DFT results

[rev-vdW-DF2] adsorbed BH2I on Mo(111) (remark: some starts fell apart, so it may be short-lived): shortest adsorbate-to-substrate I–Mo bond distance = 2.90 Å, intra-adsorbate B–H bond length = 1.19 Å, intra-adsorbate B–I bond length = 2.14 Å